- Sc2CdC (P4/nmm): PBEsol modulus of rigidity (G) 41 GPa, E-modulus 108 GPa
- K14TlY10Sc5S30 (C2/m): r2SCAN modulus of rigidity (G) 32 GPa, E-modulus 78 GPa
- Hg3Cd3Zn2S8 (R3m): r2SCAN+rVV10 modulus of rigidity (G) 18 GPa, E-modulus 50 GPa
- ordered Hg0.5Zn0.5S (I-42d): r2SCAN+rVV10 modulus of rigidity (G) 23 GPa, E-modulus 62 GPa
- Ti3GeO (Cmcm): r2SCAN modulus of rigidity (G) 86 GPa, E-modulus 223 GPa
- LaTa3O6 (P6_3/mcm): r2SCAN modulus of rigidity (G) 100 GPa, E-modulus 252 GPa
- Cd4InO5 (I4/m): PBEsol modulus of rigidity (G) 43 GPa, E-modulus 116 GPa
- BPH4 (P2_12_12_1): r2SCAN+rVV10 modulus of rigidity (G) 5 GPa, E-modulus 12 GPa
- Sc2In3Al3S12 (P312): r2SCAN modulus of rigidity (G) 9 GPa, E-modulus 23 GPa
- ScMnNi2 (P4/mmm): r2SCAN modulus of rigidity (G) 50 GPa, E-modulus 133 GPa
- BaZn2P2 (P-3m1): r2SCAN modulus of rigidity (G) 43 GPa, E-modulus 106 GPa
- ScVCrGa (F-43m): r2SCAN modulus of rigidity (G) 44 GPa, E-modulus 113 GPa
- MgBeTi2V2O8 (Cmc21): r2SCAN+U modulus of rigidity (G) 82 GPa, E-modulus 213 GPa
- CsSb2O6 (Fd-3m): r2SCAN+rVV10 modulus of rigidity (G) 67 GPa, E-modulus 169 GPa
- chalcopyrite MgSnSb2: r2SCAN modulus of rigidity (G) 19 GPa, E-modulus 48 GPa
- MgSn3Te4 (R3m): r2SCAN+rVV10 modulus of rigidity (G) 16 GPa, E-modulus 43 GPa
- Y3MgAs3Te (I-43m): r2SCAN modulus of rigidity (G) 46 GPa, E-modulus 114 GPa
- LaAl2Si2 (P-3m1): r2SCAN modulus of rigidity (G) 44 GPa, E-modulus 110 GPa
- Rb16Th8Se25 (P1): r2SCAN+rVV10 modulus of rigidity (G) 14 GPa, E-modulus 37 GPa
- half-Heusler LiAlSi: r2SCAN modulus of rigidity (G) 44 GPa, E-modulus 107 GPa
- NaBiSiS4 (P4/nnc): r2SCAN modulus of rigidity (G) 6 GPa, E-modulus 17 GPa
- KMoO2F (P3_121): LDA modulus of rigidity (G) 79 GPa, E-modulus 204 GPa
- Na2PbNiO4 (C2/c): r2SCAN+U modulus of rigidity (G) 67 GPa, E-modulus 168 GPa
- MgSb3 (Im-3m): r2SCAN+rVV10 modulus of rigidity (G) 17 GPa, E-modulus 45 GPa